Calculated properties

| Crystal | Space group | Case | Functional | Remark | Electron affinity [eV] | lab value |
|---|---|---|---|---|---|---|
| orthorhombic In₃Ga₂AsSb₄(100) slab | Imm2 | film thickness 4.4 Å | r2SCAN | - | 3.93 | - |
| In3Ga2P3Sb2 | Cm | (010) surface, 6.3 Å film | HISS | - | 4.52 | - |
| orthorhombic CuGeNO(010) slab | Pmc2₁ | film thickness 6.7 Å | r2SCAN | - | 4.46 | - |
| rhombohedral LaLuO₃(101̄1) slab | R3̄ | film thickness 9.6 Å | r2SCAN+D3(BJ) | - | 0.84 | - |
| tetragonal In₂Ga₃P₅(100) slab | I4̄m2 | film thickness 4.0 Å | HSE06 | - | 3.50 | - |
| tetragonal Zr₂Pt₂GaBi(110) slab | I4̄2d | film thickness 8.9 Å | HSEsol+SOC | - | 3.91 | - |
| monoclinic ZrTiI₄ | Cm | 2D sheet, layer number N = 1 | TM | - | 3.87 | - |
| orthorhombic Zn₃S₂Te(010) slab | Imm2 | film thickness 11.9 Å | MS1 | - | 3.49 | - |
| rhombohedral TaVMo₂O₁₁ | R3m | 2D sheet, layer number N = 1 | r2SCAN+D3(BJ) | doubtful | 7.41 | - |
| orthorhombic Pt₆Ge₃Si(010) slab | Amm2 | film thickness 3.5 Å | BEEF-vdW | - | 4.98 | - |
| orthorhombic CdHgS₂(100) slab | Pna2₁ | film thickness 14.3 Å | r2SCAN+D3(BJ)-ATM+SOC | - | 4.79 | - |
| orthorhombic PbTi₂O₅(100) slab | Pmmn | film thickness 9.3 Å | HSE12s | - | 2.07 | - |
| NaAlH4 | I41/a | (101) surface, 13.5 Å film | LDA | - | 1.54 | - |
| trigonal Mg₂CdHgTe₄(112̄0) slab | P3m1 | film thickness 6.9 Å | r2SCAN | - | 3.51 | - |
| monoclinic RbAgS₃(001) slab | C2/c | film thickness 3.5 Å | LDA | - | 2.42 | - |
| wurtzite CdTe(101̄0) slab | P6₃mc | film thickness 15.8 Å | r2SCAN+rVV10 | - | 4.03 | CdTe (zinc blende, F-43m): electron affinity = 4.3 eV |
| tetragonal Cs₂SbOF₅(100) slab | I4mm | film thickness 9.5 Å | r2SCAN | - | 2.43 | - |
| Zn3Se2Te | Cc | (010) surface, 12.3 Å film | HSE12 | - | 3.37 | - |
| tetragonal SrSeO₄(001) slab | I4₁/a | film thickness 9.1 Å | HSE03 | - | 2.78 | - |
| trigonal CsLiHgF₆(112̄0) slab | P312 | film thickness 8.2 Å | r2SCAN | doubtful: the cells may differ in a second way, such as a distortion that only some of them made, so their differences needn't come from the stated change | 7.53 | - |
| orthorhombic Bi₂OSF₂(110) slab | Pmc2₁ | film thickness 6.9 Å | LDA | - | 4.46 | - |
| monoclinic MoInO₄(001) slab | P2₁/c | film thickness 3.6 Å | HSE06 | - | 3.95 | - |
| ZrS2Br2 | - | sheet | HSE06 | - | 4.31 | - |
| CdMn₂Br₆ | - | 2D sheet | r2SCAN | - | 3.80 | - |